Calculated properties

Formula & System & Functional & Remark & IR intensity per cell with the field normal to the surface [km/mol] \\
\hline
α-cristobalite SiO2(101) with 4.9 single silanols per nm² & band of the Si-O stretch of OH bonded to In and Si (mixed with the motion of the slab's own bonds; one mode per cell) at the reacting site before the step In-O-H* + HfCl4 → In-O-HfCl3* + HCl (earlier: InMe3 binds at O-H and loses Me as CH4, then H2O replaces the grafted group's Me with OH, releasing CH4 (twice)), 1.6 nm² cell & rev-vdW-DF2 & not checked against measurements & 18 \\